{"formula": "FeNiB2", "sg": "Pmn21, orthorhombic", "xc": "LDA", "remark": "doubtful", "near-Fermi-level density of states (DOS, window half-width ≈ 0.2 eV) [states/eV per atom]": 0.392}
{"formula": "La2NiSiTe6", "sg": "P4/mmm, tetragonal", "xc": "GGA-PBEsol", "ΔEf [eV/atom]": -0.54}
{"formula": "MgFe6O8", "sg": "Fm-3m, cubic", "xc": "PBE+U", "net magnetic moment μ [μ_B/atom]": 1.47}
{"formula": "Cd4HgZnS6", "sg": "Cm, monoclinic", "xc": "GLLB-SC", "hole conductivity effective mass (directional harmonic mean) [m_e]": 0.356}
{"formula": "In2Al5", "sg": "I4/mmm, tetragonal", "xc": "SevenNet-l3i5 (machine-learned potential)", "remark": "without LO-TO splitting", "top zone-centre optical mode [cm^-1]": 264}
{"formula": "ordered Sn0.25Si0.75", "sg": "Pmn21, orthorhombic", "case": "+3.6% [010]/[100] shear strain", "xc": "PET-MAD-S 1.6 (machine-learned potential)", "strain-induced change in total energy [meV atom⁻¹]": 2.872, "shearing stress [GPa]": 1.116}
{"formula": "LiBiTe2", "sg": "R-3m, rhombohedral", "xc": "GGA-PBE", "theoretical density [g/cm^3]": 6.519, "mean nearest-neighbor separation [Å]": 3.080, "unit-cell parameter a [Å]": 4.415, "c-axis lattice parameter [Å]": 21.32, "avg. NN distance at the Li site (6 neighbors) [Å]": 3.053}
{"formula": "KAuBr2", "sg": "P-3m1, trigonal", "xc": "optB88-vdW", "mean atomic volume [A^3/atom]": 29.3}
{"formula": "In2GaAlN4", "sg": "P3m1, trigonal", "case": "(0001) in-plane biaxial strain of -1%", "xc": "LDA", "hole conductivity effective mass (directional harmonic mean) [m_e]": 0.289}
{"formula": "HfNbTi2Si4", "sg": "Pmmm", "xc": "r²SCAN", "remark": "doubtful: the cell's symmetry or starting geometry may have kept it from a lower structure", "ΔEf [eV/atom]": -0.45}
{"formula": "LaCuS2", "sg": "P21/c, monoclinic", "case": "ε_[010] = -2%, uniaxial", "xc": "GGA-PBEsol", "conduction-band effective mass [m_e]": 0.48}
{"formula": "TiGeC2", "sg": "P63mc, hexagonal", "xc": "PET-MAD-S 1.6 (machine-learned potential)", "elastic stiffness coefficient c44 [GPa]": 63.35}
{"formula": "Ga2AlSb3", "sg": "I-4m2", "xc": "GGA-PBEsol", "remark": "without LO-TO splitting", "top zone-centre optical mode [cm^-1]": 328}
{"formula": "ordered GeS0.125Se0.875", "sg": "Pm, monoclinic", "case": "ε_[010] = +2.4%, uniaxial", "xc": "rev-vdW-DF2", "longest Se bond length in the first coordination shell [Å]": 2.634, "avg. transverse strain εT [%]": -0.987}
{"formula": "W2Nb3", "sg": "Fmmm, orthorhombic", "xc": "PET-OMAD-S (machine-learned potential)", "bulk modulus [GPa]": 194}
{"formula": "PdS2", "sg": "Pbca, orthorhombic", "case": "(001) in-plane biaxial strain of -1.6%", "xc": "PBE+D3(BJ)", "strain-induced change in total energy [meV atom⁻¹]": 5.013, "avg. in-plane stress (+ = tension) [GPa]": -2.777}
{"formula": "W2MoN3", "sg": "Amm2, orthorhombic", "case": "(001) in-plane biaxial strain of +2%", "xc": "r²SCAN", "remark": "doubtful", "strain-induced change in total energy [meV atom⁻¹]": 19.43}
{"formula": "marcasite FeS2", "sg": "Pnnm", "case": "-0.8% uniaxial strain along [001]", "xc": "LDA", "longest Fe bond length in the first coordination shell [Å]": 2.193, "avg. transverse strain εT [%]": 0.196}
{"formula": "Ag4HfSe2S2", "sg": "P-421m, tetragonal", "xc": "LDA", "conduction-band effective mass [m_e]": 0.33}
{"formula": "Ti4SSeTe6", "case": "isolated sheet", "xc": "PBE+D3(BJ)", "work function φ [eV]": 4.85}
{"formula": "Sr2TiSnO6", "sg": "P4/mmm, tetragonal", "case": "ε_[100] = +0.5%, uniaxial", "xc": "GGA-PBE", "computed band gap [eV]": 2.87}
{"formula": "W4Mo3N7", "sg": "P-6m2, hexagonal", "xc": "CHGNet 0.3.0 (machine-learned potential)", "mean atomic volume [A^3/atom]": 10.3}
{"formula": "ordered AlSe0.5S0.5", "sg": "P63mc, hexagonal", "xc": "PBE+D3(BJ)", "static dielectric constant": 8.2}
{"formula": "ordered Ba0.8Ca0.2O", "sg": "I4/mmm, tetragonal", "case": "(100) in-plane biaxial strain of -1.6%", "xc": "PET-OMat-S+D3(BJ) (machine-learned potential)", "mean atomic volume [A^3/atom]": 19.9}